Calculated properties

Within CCSD(T)//ωB97X-D3(BJ), the gas-phase dissociative electron attachment e⁻ + CdH → Cd + H⁻ (remark: not checked against measurements) is found to have a thermochemical threshold energy at 0 K of -0.06 eV.
Within CCSD(T)//ωB97X-D3(BJ), the gas-phase dissociative ionization e⁻ + CF3CH2CH3 → CF3CH2CH2⁺ + H + 2 e⁻ (parent molecule: 1,1,1-trifluoropropane) is found to have a thermochemical threshold energy at 0 K of 13.15 eV.
Within B2GP-PLYP-D3(BJ)//ωB97X-D3(BJ), I⁻ production by DEA to gas-phase GeCl$_3$I with GeCl$_3$ as the neutral fragment (remark: not checked against measurements) is found to have a thermochemical threshold energy at 0 K of -0.35 eV.
ion-pair production in the gas phase (e + SiH$_2$ClBr → SiHClBr⁺ + H⁻ + e) was studied in ωB97M-V//ωB97X-D3(BJ) (remark: not checked against measurements), where its thermochemical threshold energy at 0 K equals 10.71 eV.
dissociative electron attachment to gas-phase CH$_3$CF$_2$CH$_3$ yielding CH$_3$CFCH$_3$⁻ + F (parent molecule: 2,2-difluoropropane) was studied in ωB97M-V//ωB97X-D3(BJ) (remark: not checked against measurements), where its thermochemical threshold energy at 0 K equals 5.08 eV.
the gas-phase ion-pair formation e⁻ + SnH(vinyl) → Sn(vinyl)⁺ + H⁻ + e⁻ was studied in ωB97M-V//ωB97X-D3(BJ) (remark: not checked against measurements), where its thermochemical threshold energy at 0 K equals 8.55 eV.
Within ωB97M-V//ωB97X-D3(BJ), the gas-phase dissociative electron attachment e⁻ + tBu → CMe2⁻ + CH3 (parent molecule: tert-butyl radical) (remark: not checked against measurements) is found to have a thermochemical threshold energy at 0 K of 3.75 eV.
the gas-phase dissociative electron attachment e⁻ + SnMe3(OCH2CF3) → SnMe2(OCH2CF3)⁻ + CH3 was studied in r²SCAN-D4//ωB97X-D3(BJ) (remark: not checked against measurements), where its thermochemical threshold energy at 0 K equals 0.45 eV.
the gas-phase dissociative ionization e⁻ + SnH3(SiH3) → SnH3 + SiH3⁺ + 2 e⁻ was studied in ωB97M-V//ωB97X-D3(BJ) (remark: not checked against measurements), where its thermochemical threshold energy at 0 K equals 10.82 eV.
the gas-phase dissociative electron attachment e⁻ + ReF5 → ReF4⁻ + F was studied in r²SCAN-D4//ωB97X-D3(BJ) (remark: not checked against measurements; a ground state's spin is unsure), where its thermochemical threshold energy at 0 K equals 1.40 eV.
the LaCl$_2$(PH$_3$) + Cl⁺ + 2e⁻ channel in the electron ionization of gas-phase LaCl$_3$(PH$_3$) was studied in r²SCAN-D4//ωB97X-D3(BJ) (remark: not checked against measurements), where its thermochemical threshold energy at 0 K equals 18.37 eV.
Within ωB97M-V//ωB97X-D3(BJ), dissociative electron attachment to gas-phase SO$_2$Br yielding SOBr⁻ + O (remark: not checked against measurements; a ground state's spin is unsure) is found to have a thermochemical threshold energy at 0 K of 1.67 eV.